crystal & system & method & remark & result \\
\hline
hydroxylated α-cristobalite SiO2(101) with 4.9 single silanols per nm² & etch step (*O)3Si(OH) + H2O(g) + H2O(g) → (*O)2Si(OH)2 + *OH + H2O(g) (H2O breaking the Si-O back bond, with a second H2O as the proton's relay), 1.63 nm² supercell & ωB97M-V//r2SCAN+rVV10 with a CCSD(T) cluster correction & r2SCAN+rVV10 missed its lab check on barriers; a higher saddle may lie on the way & activation energy Ea, referenced to the adsorbed state 1.88 eV; ΔETS (relative to the separated reactants) 0.53 eV; barrier for the reverse step, starting from the adsorbed products 0.46 eV \\
bare Si(100)-p(2×2) buckled-dimer surface & etch step (*Si)2(*SiF)SiF → the surface without it + SiF2(g) (SiF2 leaving, with its neighbour's F; once the site has reacted with 1 F2), 1.18 nm² supercell & rev-vdW-DF2//r2SCAN+rVV10 & r2SCAN+rVV10 missed its lab check on barriers; for the first to leave a perfect terrace; it's only for a move to another site; its electronic state is in doubt; the saddle may be that of another motion & energy barrier 3.45 eV; reverse barrier height referenced to an intermediate 1.97 eV \\